{"formula": "AlB2-type zirconium diboride(11-22)", "xc": "LDA", "surface energy per unit area [J/m²]": 3.50}